Simulation summary

According to LDA, cotunnite-type SnCl2 has a computed smallest direct gap of 2.146 eV. Measurements on it find a band gap of 3.9 eV.

According to LDA, Br (Immm) (remark: doubtful) has an energy relative to the Cmce structure of 93.60 meV/atom.

At the r2SCAN level, Eu2Pd2Ag (C2/c, No. 15) shows a formation energy of -0.6 eV per atom.

According to PBEsol, MgLa2Co2 (Cmmm, No. 65) (no spin) has a density of states within about 0.4 eV of the Fermi level of 1.297 states/eV per atom and an energy relative to the ferromagnetic start of 2.87 meV per Co atom.